First-principles data

monoclinic N2S3O2 (C2/c, No. 15), 8 GPa by rVV10 (remark: without LO-TO splitting) => highest optical phonon frequency at Γ 1121 cm^-1
In2Al4P3Bi3 (P3m1) by OFR2 => density of states N(E) averaged over approximately E_F ± 0.4 eV 0.142 states/eV per atom
davemaoite (calcium metasilicate) (Pm-3m, No. 221), uniaxial [001] strain of +1% by MACE-MPA-0+D3(BJ) (machine-learned potential) => E_strain 0.879 meV atom⁻¹, uniaxial stress (tension positive) 3.016 GPa
rhombohedral RbRhTe2 (R-3m, No. 166) by TM => average volume per atom 29 Å³/atom